When monoclinic Ca5CdO6 (C2/m) (temperature: 300) is calculated with r2SCAN, the lattice thermal conductivity along c at 300 K by the Boltzmann equation in r2SCAN is 8.94 W/(m K).
When monoclinic La3SnS6 (Cm) (temperature: 300, grain: 20) is calculated with r²SCAN+rVV10, the lattice thermal conductivity along c at 300 K by the Boltzmann equation in r2SCAN is 1.47 W/(m K).
We ran r²SCAN+rVV10 on tetragonal Al2BiSb (I-42d) (temperature: 300, grain: 50) and found that its lattice thermal conductivity along c at 300 K by the Boltzmann equation in r2SCAN is 16.94 W/(m K).
When monoclinic Sc2GeTe4 (C2/m) (temperature: 300) is calculated with r²SCAN+rVV10, the lattice thermal conductivity along c at 300 K by the Boltzmann equation in r2SCAN is 1.34 W/(m K).
When tetragonal MgCd2ZnSe4 (I-42m) (temperature: 300) is calculated with r²SCAN+rVV10, the lattice thermal conductivity along c at 300 K by the Boltzmann equation in r2SCAN is 5.22 W/(m K).
When monoclinic Cu2ZnSiSe2S2 (C2) (temperature: 300) is calculated with r2SCAN, the lattice thermal conductivity along c at 300 K by the Boltzmann equation in r2SCAN is 5.24 W/(m K).
When orthorhombic BaY2MgO5 (Pnma) (temperature: 300) is calculated with r2SCAN, the lattice thermal conductivity along c at 300 K by the Boltzmann equation in r2SCAN is 3.91 W/(m K).
When orthorhombic CuCdGaS3 (C222_1) (temperature: 300) is calculated with r2SCAN, the lattice thermal conductivity along c at 300 K by the Boltzmann equation in r2SCAN is 6.16 W/(m K) and the rise in the lattice thermal conductivity in r2SCAN at 300 K with one isotope of each element is 1.41 %.
We ran r²SCAN+rVV10 on orthorhombic In3AsP2 (Imm2) (temperature: 300) and found that its lattice thermal conductivity along c at 300 K by the Boltzmann equation in r2SCAN is 38.07 W/(m K).
We ran r2SCAN on orthorhombic CdZn4O5 (Cmc2_1) (temperature: 300) and found that its lattice thermal conductivity along c at 300 K by the Boltzmann equation in r2SCAN is 14.20 W/(m K).
We ran r2SCAN on triclinic Cu2ZnSiTe2S2 (P1) (temperature: 300) and found that its lattice thermal conductivity along c at 300 K by the Boltzmann equation in r2SCAN is 5.86 W/(m K).
When rhombohedral In3AlO6 (R3) (temperature: 300) is calculated with r2SCAN, the lattice thermal conductivity along c at 300 K by the Boltzmann equation in r2SCAN is 10.26 W/(m K).